Simulation summary

- Mn substituting for Si at the (111) twin boundary in MnP-type NiSi, one solute atom per 1.14 nm²: RPBE (remark: not checked against measurements) segregation energy from a substitutional site in bulk NiSi (negative if bound) (most stable site) -0.03 eV